First-principles data

Q: What does HSE06 + SOC give for holes in the valence band of hexagonal strontium indium phosphide SrIn2P2 (space group #194)?
A: The Seebeck coefficient at 900 K (doping 1e+18 per cm³) is 478 μV/K, the Seebeck coefficient at 900 K (doping 1e+19 per cm³) is 285 μV/K and the Seebeck coefficient at 900 K (doping 1e+20 per cm³) is 115 μV/K.

Task: estimate the r2SCAN + SOC result for n-type carriers in orthorhombic Cu2HgSiSe4 (space group #31) (remark: The undoped crystal's own electrons and holes change the coefficient by 10 μV/K or more up to 10¹⁸ per cm³ at 600 K and up to 10¹⁹ at 900 K, and the second set's often at heavier doping and lower temperature too. Those values hang on the gap, and on giving electrons and holes the same relaxation time. r2SCAN usually makes a gap too narrow. HSE06 gives these bands a gap of 1.01 eV).
Answer: highest power factor over relaxation time (with a coefficient of at least 100 microvolt per K, 600 K) 3.0 ×10¹⁰ W/(m K² s) and highest power factor over relaxation time (with a coefficient of at least 100 microvolt per K, 900 K) 7.8 ×10¹⁰ W/(m K² s)

Task: estimate the r2SCAN+U result for Fe14O15 (space group P-1).
Answer: calculated band gap 1.40 eV

Task: estimate the r2SCAN result for monoclinic calcium copper fluoride CaCuF5 (space group #15).
Answer: magnetic moment 0.00 μB per atom